{"compound": "gaseous HfS", "system": "name: hafnium monosulfide", "method": "ωB97M-V//ωB97X-D3(BJ)", "Hf 6s share of the orbital emptied by vertical ionization [%]": 73, "Hf 5d share of the orbital emptied by vertical ionization [%]": 19, "share of the orbital emptied by vertical ionization that lies outside the free atoms' occupied shells [%]": 5, "root-mean-square radius of the orbital emptied by vertical ionization [Å]": 1.9}